According to ωB97X-D3(BJ), the gas-phase abstraction reaction of Cl atoms with Si(CH3)4 to give Si(CH2)(CH3)3 and HCl has a Cl-H distance (new bond in the second product) of 1.28 Å, a Cl-H Mayer bond order (new bond in the second product) of 0.99 and a Hirshfeld charge on the Cl in the second product of -0.13 e.